Computed values

Within r²SCAN, SnCdNa2Se4 (I-4, no. 82) is found to have a ⟨ε_∞⟩ of 4.807 and a n_avg (long-wavelength limit, mean over directions) of 2.192.

Cd4MgTe2S3 (Cm, no. 8) was studied in r²SCAN (remark: doubtful), where its ⟨ε_∞⟩ equals 5.897 and its n_avg (long-wavelength limit, mean over directions) equals 2.428.

AgLi3Ba4Sb4 (Imm2, no. 44) was studied in PBEsol (remark: doubtful), where its ⟨ε_∞⟩ equals 11.48 and its n_avg (long-wavelength limit, mean over directions) equals 3.388.

Li2PtO3 (C2/m) (+0.75% uniaxial strain along [100]) was studied in HLE16, where its ⟨ε_∞⟩ equals 5.260 and its n_avg (long-wavelength limit, mean over directions) equals 2.294.

Ti2ZrGeO8 (Pmmm, no. 47) was studied in r²SCAN, where its ⟨ε_∞⟩ equals 5.713 and its n_avg (long-wavelength limit, mean over directions) equals 2.390.

Within PBEsol, MgSiSe3 (R-3, no. 148) (remark: doubtful) is found to have a ⟨ε_∞⟩ of 10.27 and a n_avg (long-wavelength limit, mean over directions) of 3.205.

ordered Mg0.5Hg0.5S (R3m, no. 160) was studied in N12 (remark: doubtful), where its ⟨ε_∞⟩ equals 5.990 and its n_avg (long-wavelength limit, mean over directions) equals 2.447.

CdCa4SrSe6 (C2/m, no. 12) was studied in r²SCAN, where its ⟨ε_∞⟩ equals 5.505 and its n_avg (long-wavelength limit, mean over directions) equals 2.346.

Within PBEsol, ZnPb2SSe2 (Imm2, no. 44) (remark: doubtful) is found to have a ⟨ε_∞⟩ of 12.96 and a n_avg (long-wavelength limit, mean over directions) of 3.600.

Within PBEsol, Au4Se4IBr3 (P1, no. 1) (remark: doubtful) is found to have a ⟨ε_∞⟩ of 11.84 and a n_avg (long-wavelength limit, mean over directions) of 3.441.

magnesium pyrovanadate (Mg2V2O7) (C2/m, no. 12) (ε_biax = -1.5% in the (100) plane, all other strains zero) was studied in EV93, where its ⟨ε_∞⟩ equals 4.151 and its n_avg (long-wavelength limit, mean over directions) equals 2.038.

Within r²SCAN, MgAg2SnS4 (I-42m) (remark: doubtful) is found to have a ⟨ε_∞⟩ of 5.920 and a n_avg (long-wavelength limit, mean over directions) of 2.433.

Hf2SnGeO8 (C222) was studied in AM05, where its ⟨ε_∞⟩ equals 4.085 and its n_avg (long-wavelength limit, mean over directions) equals 2.021.

Within PBEsol, Cu2MgTe2 (R-3m, no. 166) (remark: doubtful) is found to have a ⟨ε_∞⟩ of 12.76 and a n_avg (long-wavelength limit, mean over directions) of 3.571.

Within EV93, Mg2BaH6 (P4/mmm, no. 123) is found to have a ⟨ε_∞⟩ of 3.436, a n_avg (long-wavelength limit, mean over directions) of 1.854 and a signed birefringence (n_ε − n_ω) of -0.120.

Within r²SCAN, ZrAl4SiO10 (Amm2, no. 38) is found to have a ⟨ε_∞⟩ of 3.219 and a n_avg (long-wavelength limit, mean over directions) of 1.794.